{"formula": "HfTa2ReOsB2", "sg": "Amm2", "case": "(115) surface", "xc": "r2SCAN", "surface energy [J/m2]": 3.32}
{"formula": "Ta2Ti2Sr3KO12", "sg": "R-3m, no. 166", "xc": "r²SCAN, from the Fermi surface", "mean plasma frequency [eV]": 1.84}
{"formula": "La3CuO6", "sg": "P2/m", "xc": "Boltzmann equation in the hybrid HSE06", "share of the lattice thermal conductivity that is tunnelling between modes at 300 K by the Boltzmann equation in HSE06 [%]": 7.19, "ratio of the best direction's lattice thermal conductivity to the worst's at 300 K by the Boltzmann equation in HSE06": 1.29, "lattice thermal conductivity in its worst direction at 300 K by the Boltzmann equation in HSE06 [W/(m K)]": 4.20, "mean width of the phonons, as a share of their frequency, in HSE06 at 300 K [%]": 2.5, "mean lattice thermal conductivity in HSE06 at 300 K [W/(m K)]": 4.93}
{"formula": "CdIn", "sg": "P63/mmc", "case": "(10-12) surface", "xc": "r²SCAN+rVV10", "surface energy [J/m2]": 0.64}